Within DFT-HSE06, LiMgIrH6 (lithium magnesium iridium hydride) (No. 215) is found to have a calculated electronic band gap of 4.57 eV. intermetallic NbAuSn2 (No. 152) was studied in the learned potential PET-MAD, at its own relaxed structure and not DFT's, where its volume V after geometry optimisation with a machine-learned force field equals 21.21 Å3/atom, its formation energy from a machine learning potential at its own optimized geometries equals -0.160 eV per atom and its machine-learned force field energy above the hull of competing phases at MLFF-optimised geometries equals -15 meV per atom.